An O atom (neighbours Ga at 1.82 Å (which has 4 O), In at 2.14 Å (4 O), In at 2.19 Å (6 O); 2.94 Å from the defect) at an O vacancy holding two H (charge 0; as two H on metals; the missing O was bonded to 2 In and 2 Zn; nearest metals In at 2.0 Å, Zn at 2.2 Å, In at 2.3 Å, Zn at 2.5 Å and Zn at 3.5 Å) in a-InGaZnO4 (low density, 5.53 g/cc) was studied in HSE06 ΔSCF on r2SCAN geometries (remark: not checked against measurements; a learned potential made the glass), where its O 1s chemical shift in binding energy, referenced to the average of all O sites in the defect-free film equals -0.37 eV.
An O atom (bonded to 1 H at 0.97 Å and 2 Si at 1.75 to 1.86 Å; bonded to the added H; 1.0 Å into the amorphous SiO2 from the interface) at interstitial H (charge +1; 1.2 Å into the amorphous SiO2 from the interface) in a stack of SiO2 on Si(111) was studied in r2SCAN ΔSCF on HSE06 geometries (remark: atoms' shifts narrowly missed their lab check; one small model of the interface; a lower structure may be missing), where its O 1s CLS vs. mean BE inside defect-free a-SiO2 equals 2.42 eV.
An O atom (in H5HfO3Si; bonded to Si and Hf) of the adsorbed product of the step Hf-O-H* + SiH3(NiPr2) → Hf-O-SiH3* + HNiPr2 (earlier: HfCl4 binds at O-H and loses Cl as HCl, then H2O replaces the grafted group's Cl with OH, releasing HCl (three times)) on hydroxylated α-cristobalite SiO2(101) (single silanols, 4.9 OH/nm²) (θ = 0.61 nm⁻²) was studied in PBEsol ΔSCF on r2SCAN+rVV10 geometries (remark: not checked against measurements; the product may have lower forms), where its XPS chemical shift of O 1s vs. O bonded to 2 H in H2O(g) equals -2.69 eV.
Within HSE06 ΔSCF on r2SCAN geometries, an O atom (neighbours Ga at 1.84 Å (which has 4 O), Ga at 1.89 Å (5 O), Zn at 1.92 Å (5 O)) in a-In–Ga–Zn–O with cation ratio In:Ga:Zn = 1:1:2 (sample 2, generated by quenching, no defect introduced) (remark: not checked against measurements; a learned potential made the glass) is found to have an O 1s chemical shift in binding energy, referenced to the average of all O sites in the defect-free film of 0.06 eV.
An O atom (bonded to H and C; accepting an H bond from O, donating an H bond to O) of intact adsorbed hexafluoroacetylacetone (enol) on TiN(111) covered by 2/3 ML O + 1/3 ML OH, both on the N sites that continue the bulk lattice (θ = 1.08 nm⁻²) was studied in RPBE ΔSCF on r2SCAN+rVV10 geometries (remark: not checked against measurements; an idealized termination; a bond of the surface opens), where its core-level O 1s binding-energy shift (relative to O bonded to H and C in gaseous Hhfac, after adding the adsorbate-free surface's work function) equals -3.38 eV.
Within r2SCAN ΔSCF on HSE06 geometries, an O atom (bonded to 3 Al at 1.79 to 1.90 Å; 3.4 Å from the defect's centre; 3.8 Å into the amorphous Al2O3 from the interface) at an O vacancy (charge +2; 4.4 Å into the amorphous Al2O3 from the interface) in a stack of a-Al2O3-coated a-SiO2 (remark: atoms' shifts narrowly missed their lab check; one small model of the interface; includes a wider rearrangement of the stack) is found to have an O 1s BE shift vs. the same atom without the defect of 1.10 eV.
An O atom (bonded to 3 Hf at 2.09 to 2.33 Å and 1 Ta at 2.10 Å; 2.0 Å into the amorphous HfO2 from the electrode's outer plane) in a stack of metal-insulator-metal stack (amorphous HfO2, TaN(001) electrodes, O excess of 4.8 atoms/nm²) was studied in PBEsol ΔSCF on r2SCAN geometries (remark: atoms' shifts narrowly missed their lab check; one small model of the interface; the stack has a lower, rebuilt form; the shift's zero is unsure by a few tenths of an eV), where its O 1s binding energy shift relative to the average in amorphous HfO2 at 3 to 5.5 Å from the metal equals 0.08 eV, its initial-state term of ΔE_B(O 1s) relative to the mean E_B at 3–5.5 Å from the metal in the a-HfO2 equals 0.27 eV and its ΔBE(O 1s) from final-state screening (vs. a-HfO2 average at 3–5.5 Å from the metal) equals -0.19 eV.
An O atom (bonded to 1 Si at 1.66 Å and 2 Hf at 2.23 to 2.27 Å; bonded to the added Si; 2.0 Å into the amorphous HfO2 from the electrode's outer plane) at Si on Ti's site (0.9 Å outside the electrode's outer plane) in a stack of metal-insulator-metal stack (amorphous HfO2, TiN(001) electrodes, O excess of 5.2 atoms/nm²) was studied in LAK ΔSCF on r2SCAN geometries (remark: atoms' shifts narrowly missed their lab check; one small model of the interface; the stack has a lower, rebuilt form; includes a wider rearrangement of the stack; atoms move off their sites), where its O 1s BE shift vs. the same atom without the defect equals 1.25 eV.
An O atom (in HO4Ru; bonded to H and Ru) of reacted RuO4 (turned into HO4Ru (with H from the slab, on Ru)) on Ru(0001) with 1 ML of H in fcc sites (θ = 0.99 nm⁻²) was studied in r2SCAN ΔSCF on r2SCAN+rVV10 geometries (remark: not checked against measurements; other products may be lower), where its O 1s XPS chemical shift referenced to O bonded to Ru in the free RuO4 molecule after addition of the adsorbate-free surface's work function equals -3.71 eV, its initial-state part of BE(O 1s) + Φ(adsorbate-free surface) − BE(1s of Ru-bonded O in RuO4 gas) equals -1.84 eV and its screening term in ΔE_B(O 1s) relative to Ru-bound O in RuO4(g), with the adsorbate-free work function φ added to the Fermi-referenced E_B equals -1.87 eV.
An O atom (bonded to 3 Al at 1.85 to 2.10 Å and 1 W at 2.11 Å; 2.1 Å into the amorphous Al2O3 from the electrode's outer plane) in a stack of amorphous Al2O3 between W(110) electrodes with 6.2 more O per nm² was studied in LAK ΔSCF on r2SCAN geometries (remark: atoms' shifts narrowly missed their lab check; one small model of the interface; the stack has a lower, rebuilt form; the shift's zero is unsure by a few tenths of an eV), where its O 1s binding energy shift relative to the average in amorphous Al2O3 at 3 to 5.5 Å from the metal equals -1.11 eV.
An O atom (neighbours Ga at 1.80 Å (which has 3 O), Ga at 1.85 Å (3 O), Zn at 2.03 Å (4 O); 2.58 Å from the defect) at an O vacancy holding one H (charge -1; as H on metal; the missing O was bonded to 1 Ga and 3 Zn; nearest metals Ga at 1.8 Å, Zn at 1.9 Å, Zn at 2.2 Å, Zn at 2.6 Å and Zn at 3.3 Å) in amorphous In-Ga-Zn oxide (In:Ga:Zn = 1:3:6) was studied in HSE06 ΔSCF on r2SCAN geometries (remark: not checked against measurements; a learned potential made the glass; metals trap two of the electrons, and in HSE06 such forms are almost never as stable as charge +1; without the cell's charged background, about 0.2 eV higher per unit of positive charge), where its O 1s chemical shift in binding energy, referenced to the average of all O sites in the defect-free film equals 0.20 eV.
An O atom (bonded to C and Si) of intact adsorbed Si(OEt)4 on bare Mo(110) (coverage 0.89 per nm²) was studied in RPBE ΔSCF on r2SCAN+rVV10 geometries (remark: not checked against measurements; partly dissociated, with a bond stretched by over 18%; the hole is probably overscreened in this small cell), where its core-level O 1s binding-energy shift (relative to O bonded to C and Si in gaseous Si(OEt)4, after adding the adsorbate-free surface's work function) equals -0.84 eV.
An O atom (bonded to 2 Si at 1.63 Å with an angle of 128°; 5.2 Å into the amorphous SiO2 from the interface at the Si face (0001) of 4H-SiC) in a stack of SiO2 on the polar faces of 4H-SiC (model 2) was studied in PBEsol ΔSCF on HSE06 geometries (remark: atoms' shifts narrowly missed their lab check; one small model of the interface), where its O 1s chemical shift from the average binding energy in the bulk-like region of the amorphous SiO2 equals 0.27 eV, its O 1s binding-energy shift in the initial-state approximation, referenced to the mean line inside the amorphous SiO2 layer equals 0.22 eV and its final-state screening component of the O 1s XPS shift from the mean line in the bulk-like region of the amorphous SiO2 equals 0.05 eV.
A C-for-Al substitution in corundum (Al2O3) (charge +1, atom: O with 3 Al at 1.76 to 1.87 Å, 2.8 Å from the defect) was studied in r2SCAN ΔSCF (remark: such values missed their lab check), where its E_B(O 1s) − E_B(O 1s, perfect crystal) equals -0.73 eV, its O 1s BE shift due to initial-state effects, relative to the perfect lattice equals -0.87 eV and its final-state term of the O 1s CLS (referenced to the defect-free bulk) equals 0.14 eV.
Within HSE06 ΔSCF on r2SCAN+rVV10 geometries, an O atom (in CH3O3S; bonded to S, and to Hf of the surface; one of 2 alike) of reacted MeSO3H (split into CH3O3S (on Hf) and H (on O)) on hydroxylated monoclinic HfO2(-111) surface (2.3 terminal OH/nm², 2.3 bridging OH/nm²) (θ = 0.76 nm⁻²) (remark: not checked against measurements; other products may be lower) is found to have an O 1s core-electron binding energy (CEBE) shift referenced to O attached to S in an isolated CH3SO3H molecule of -1.49 eV.
An O atom (bonded to C, and to Zr of the surface; O-C 1.17 Å, O-surface Zr 2.44 Å; one of 2 alike) of intact adsorbed Mo(CO)6 on pristine monoclinic ZrO2(-111) (θ = 0.75 nm⁻²) was studied in HSE06 ΔSCF on r2SCAN+rVV10 geometries (remark: not checked against measurements), where its core-level O 1s binding-energy shift (relative to O bonded to C in gaseous hexacarbonylmolybdenum) equals -1.84 eV.
An O atom (of a hydroxyl; neighbours Ga at 1.87 Å (which has 4 O), Ga at 1.94 Å (6 O); H at 1.007 Å; 1.01 Å from the defect) at interstitial H (charge +1; as a hydroxyl; nearest metals Ga at 2.3 Å, In at 2.4 Å, Ga at 2.5 Å, Ga at 2.8 Å and In at 3.0 Å) in a-In–Ga–Zn–O with cation ratio In:Ga:Zn = 2:1:1 was studied in LAK ΔSCF on r2SCAN geometries (remark: a learned potential made the glass; without the cell's charged background, about 0.2 eV higher per unit of positive charge), where its O 1s chemical shift in binding energy, referenced to the average of all O sites in the defect-free film equals 1.74 eV.
Within LAK ΔSCF on r2SCAN geometries, an O atom (of a hydroxyl; neighbours Ga at 2.15 Å (which has 5 O), In at 2.19 Å (6 O), In at 2.27 Å (3 O); H at 0.969 Å; 0.97 Å from the defect) at interstitial H (charge -1; as a hydroxyl; nearest metals In at 2.6 Å, Ga at 2.6 Å, In at 2.6 Å, Ga at 2.9 Å and Ga at 3.3 Å) in a-In–Ga–Zn–O with cation ratio In:Ga:Zn = 1:2:1 (remark: a learned potential made the glass; metals trap two of the electrons, and in HSE06 such forms are almost never as stable as charge +1; includes a lasting rearrangement of the glass; without the cell's charged background, about 0.2 eV higher per unit of positive charge) is found to have an O 1s chemical shift in binding energy, referenced to the average of all O sites in the defect-free film of 1.58 eV.
An O atom (in C5H9O2; bonded to C, and to Si of the surface; accepting an H bond from O) of reacted acetylacetone (enol) (turned into C5H9O2 (with H from the slab, on Si)) on H–Si(110) (one Si–H bond per top-layer atom) (θ = 0.80 nm⁻²) was studied in r2SCAN ΔSCF on r2SCAN+rVV10 geometries (remark: not checked against measurements; other products may be lower), where its O 1s binding energy shift relative to O bonded to C in gas-phase acetylacetone equals -1.02 eV, its initial-state part of the O 1s shift (relative to O bonded to C in gaseous Hacac) equals 0.82 eV and its final-state (screening) part of the O 1s shift (relative to O bonded to C in gaseous Hacac) equals -1.84 eV.
Within HSE06 ΔSCF on r2SCAN geometries, N on O's site next to a vacancy of O in HfZrO4 in Pc (polar orthorhombic phase, Hf and Zr in alternate (001) planes, charge +1, on the O site with 2 Hf at 2.04 to 2.13 Å and 1 Zr at 2.17 Å and the O site with 2 Hf at 2.13 to 2.25 Å and 2 Zr at 2.13 to 2.26 Å, atom: O with 2 Hf at 2.04 to 2.15 Å and 2 Zr at 2.20 to 2.33 Å, 4.3 Å from the defect) (remark: such values missed their lab check) is found to have an O 1s core-level shift relative to the same site in the perfect crystal of 0.57 eV and an O 1s core-level shift with respect to the site-averaged pristine bulk value of 0.80 eV.
An O atom (bonded to 3 Al at 1.79 to 2.02 Å; 2.0 Å from the defect's centre; 4.1 Å into the amorphous Al2O3 from the interface at the Ga face (0001) of Al0.25Ga0.75N) at an O vacancy (charge 0; 4.8 Å into the amorphous Al2O3 from the interface at the Ga face (0001) of Al0.25Ga0.75N) in a stack of Al2O3 on (0001) Al0.25Ga0.75N was studied in PBEsol ΔSCF on HSE06 geometries (remark: atoms' shifts narrowly missed their lab check; one small model of the interface; the glass has partly ordered; atoms move off their sites), where its O 1s CLS vs. mean BE inside defect-free a-Al2O3 equals -0.64 eV, its ΔE_init(O 1s) relative to the mean binding energy inside defect-free a-Al2O3 equals -0.34 eV and its O 1s final-state shift, referenced to the mean peak position in the interior of the pristine amorphous Al2O3 equals -0.30 eV.
An O atom (bonded to Mo, and to Mg of the surface; O-Mo 1.71 Å, O-surface Mg 2.18 Å) of intact adsorbed MoO2Cl2 on clean MgO(100) surface (θ = 0.71 nm⁻²) was studied in PBEsol ΔSCF on r2SCAN+rVV10 geometries (remark: not checked against measurements; a bond of the surface opens; less sure, as electrons probably drifted into a level that the hole pulls down), where its O 1s core-electron binding energy shift (ΔCEBE) relative to O bound to Mo in an isolated MoO2Cl2 molecule equals -2.63 eV.
Within r2SCAN ΔSCF, an O atom (neighbours Ga at 1.83 Å (which has 4 O), In at 2.10 Å (6 O), In at 2.20 Å (6 O)) in a-In–Ga–Zn–O with cation ratio In:Ga:Zn = 3:2:1 (sample 2, generated by quenching, no defect introduced) (remark: not checked against measurements; a learned potential made the glass) is found to have an O 1s chemical shift in binding energy, referenced to the average of all O sites in the defect-free film of -0.31 eV.
Within HSE06 ΔSCF on r2SCAN geometries, Ti on Zn's site in wurtzite ZnO in P63mc (charge +2, atom: O with 1 Ti at 1.84 Å and 3 Zn at 2.10 Å, 1.8 Å from the defect) (remark: such values missed their lab check) is found to have an E_B(O 1s) − E_B(O 1s, perfect crystal) of 1.74 eV.